Calculated properties

crystal	symmetry	theory	result
SrSiP2	C2/c	HSE06	calculated min. direct gap 1.61 eV; calculated Eg^SOC 1.57 eV
Tl2Zn3S4	Ibam	HSE06	calculated min. direct gap 2.32 eV; calculated Eg^SOC 2.09 eV
inverse spinel magnesium aluminate	P4122	r²SCAN	calculated min. direct gap 6.08 eV
Cu2ScO4	C2/c	r²SCAN+U	calculated min. direct gap 0.94 eV
RaCu2TiS4	P3121	HSE06	calculated min. direct gap 2.25 eV; calculated Eg^SOC 2.20 eV
Ca5Te4S	R-3m	HSE06	calculated min. direct gap 3.31 eV; calculated Eg^SOC 1.90 eV
BeGa2SiN4	I-4	HSE06	calculated min. direct gap 4.70 eV
Li3CuGa2Al2Ge8N16	Pm	HSE06	calculated min. direct gap 2.45 eV; calculated Eg^SOC 2.43 eV